First-principles data

[rev-vdW-DF2] (101) surface of α-cristobalite SiO₂ with 4.9 Q³ silanols/nm², band of the symmetric N-C stretch of CH3 bonded to N (3 modes per cell) at the reacting site after the step Zr-O-H* + Hf(NMe2)4 → Zr-O-Hf(NMe2)3* + HNMe2 (earlier: ZrCl4 binds at O-H and loses Cl as HCl, then H2O replaces the grafted group's Cl with OH, releasing HCl (three times)), 1.6 nm² supercell (remark: the product may have lower forms): bond length averaged over the stretching bonds = 1.460 Å